Computed values

With r2SCAN, we obtain for KSr2IO6 (P21/c) a shortest I–O bond length of 1.88 Å, a shortest Sr–O bond length of 2.49 Å and a shortest K–O bond length of 2.53 Å. Calculations on Ti6CBi (R-3m) with r2SCAN yield a shortest Ti–C bond length of 2.08 Å and a shortest Ti–Bi bond length of 2.90 Å. Calculations on Sn3IrLa (Pmn21) with r2SCAN yield a shortest Ir–Sn bond length of 2.58 Å and a shortest La–Ir bond length of 3.23 Å. Calculations on AlZr4C2S (P-6m2) with r2SCAN yield a shortest Zr–C bond length of 2.31 Å, a shortest Zr–S bond length of 2.68 Å and a shortest Zr–Al bond length of 3.05 Å. Calculations on ZnPd5 (Cmmm) with r2SCAN yield a shortest Pd–Zn bond length of 2.70 Å and a shortest Pd–Pd bond length of 2.71 Å. With r2SCAN, we obtain for ZnCm6Si2S14 (P3) a shortest Si–S bond length of 2.09 Å, a shortest Zn–S bond length of 2.52 Å and a nearest-neighbour distance d(Cm–S) of 2.78 Å. Calculations on La3SbO4Cl4 (Pmm2) with r2SCAN yield a shortest Sb–O bond length of 2.09 Å, a shortest La–O bond length of 2.39 Å and a shortest La–Cl bond length of 3.05 Å. Calculations on Zn3RhSr2Ge4 (P-4m2) with r2SCAN yield a shortest Rh–Ge bond length of 2.53 Å, a shortest Zn–Ge bond length of 2.53 Å and a shortest Sr–Zn bond length of 3.33 Å. With r2SCAN, we obtain for Cu4Th3P4O2 (I4/mmm) a shortest Cu–P bond length of 2.38 Å, a shortest Th–O bond length of 2.38 Å and a shortest Th–P bond length of 3.06 Å. With r2SCAN, we obtain for Sn3AlPt4Y2 (P-4m2) a shortest Pt–Sn bond length of 2.56 Å, a shortest Pt–Al bond length of 2.60 Å and a shortest Y–Sn bond length of 3.34 Å. Calculations on AlCu3La3 (Cmcm) with r2SCAN yield a shortest Cu–Al bond length of 2.60 Å, a shortest Cu–Cu bond length of 2.64 Å and a shortest La–Cu bond length of 3.01 Å. Calculations on MgSc2HfN4 (P2/m) with r2SCAN yield a shortest Hf–N bond length of 2.20 Å, a shortest Sc–N bond length of 2.22 Å and a shortest Mg–N bond length of 2.24 Å. With r2SCAN+rVV10, we obtain for C34H8Cu4F20 (P-1) a shortest C–H bond length of 1.08 Å, a shortest C–F bond length of 1.33 Å, a shortest C–C bond length of 1.37 Å and a shortest Cu–C bond length of 1.98 Å. With r2SCAN, we obtain for B2 CdSm a shortest Sm–Cd bond length of 3.28 Å. Calculations on Pt3PdRh3 (R-3) with r2SCAN yield a shortest Rh–Rh bond length of 2.68 Å, a shortest Rh–Pt bond length of 2.71 Å and a shortest Rh–Pd bond length of 2.72 Å. With r2SCAN, we obtain for TaAg2LaBa2O8 (P4/mmm) a shortest Ta–O bond length of 1.93 Å, a shortest Ag–O bond length of 2.06 Å, a shortest La–O bond length of 2.57 Å and a shortest Ba–O bond length of 2.94 Å. With r2SCAN, we obtain for Ga2V2Nb (C2/m) a shortest V–Ga bond length of 2.64 Å, a shortest V–V bond length of 2.64 Å and a shortest Nb–V bond length of 2.65 Å. Calculations on In4SnSe7 (Pc) with r2SCAN+rVV10 yield a shortest In–Se bond length of 2.53 Å and a shortest Sn–Se bond length of 2.77 Å. With r2SCAN+rVV10, we obtain for TcAg2CsBr8 (P-1) a shortest Tc–Br bond length of 2.51 Å, a shortest Ag–Br bond length of 2.63 Å and a shortest Cs–Br bond length of 3.65 Å. With r2SCAN, we obtain for V2W2Mo3 (C2/m) a shortest V–W bond length of 2.65 Å, a shortest V–Mo bond length of 2.66 Å and a shortest Mo–Mo bond length of 2.70 Å. With r2SCAN, we obtain for Al2Cr3B2 (Cmmm) a shortest B–B bond length of 1.75 Å, a shortest Cr–B bond length of 2.18 Å, a shortest Al–B bond length of 2.26 Å and a shortest Cr–Al bond length of 2.62 Å. Calculations on AgCs2AsI6 (Fm-3m) with r2SCAN+rVV10 yield a shortest As–I bond length of 2.87 Å, a shortest Ag–I bond length of 2.95 Å and a shortest Cs–I bond length of 4.11 Å. With r2SCAN+rVV10, we obtain for NpYK2Se4 (P2/m) a shortest Y–Se bond length of 2.89 Å, a shortest Np–Se bond length of 2.94 Å and a shortest K–Se bond length of 3.26 Å. Calculations on VNbAs2 (Pnma) with r2SCAN yield a shortest V–As bond length of 2.45 Å and a shortest Nb–As bond length of 2.64 Å. With r2SCAN, we obtain for PdRa2O4 (I4/mmm) a shortest Pd–O bond length of 2.03 Å and a shortest Ra–O bond length of 2.83 Å. Calculations on MoTiCa2O6 (P-1) with r2SCAN+U yield a shortest Ti–O bond length of 1.94 Å, a shortest Mo–O bond length of 1.98 Å and a shortest Ca–O bond length of 2.34 Å. With r2SCAN+U+rVV10, we obtain for MnPbK2Br6 (R-3) a shortest Mn–Br bond length of 2.69 Å, a shortest Pb–Br bond length of 3.00 Å and a shortest K–Br bond length of 3.24 Å. With r2SCAN, we obtain for Ga2ZnRuSc4 (R-3m) a shortest Sc–Ru bond length of 2.78 Å, a shortest Sc–Ga bond length of 2.82 Å and a shortest Sc–Zn bond length of 2.88 Å. With r2SCAN, we obtain for W2CoIr (P4/mmm) a shortest Co–Ir bond length of 2.71 Å and a shortest W–W bond length of 2.71 Å. Calculations on Sc6Pt5 (Immm) with r2SCAN yield a shortest Sc–Pt bond length of 2.80 Å. With r2SCAN, we obtain for Sn3Hf2Sc4N3 (C2/c) a shortest Hf–N bond length of 2.21 Å, a shortest Sc–N bond length of 2.25 Å and a shortest Sc–Sn bond length of 3.05 Å. With r2SCAN, we obtain for TlAgFr (P21/m) a shortest Ag–Ag bond length of 2.90 Å, a shortest Ag–Tl bond length of 2.92 Å and a shortest Fr–Ag bond length of 3.59 Å.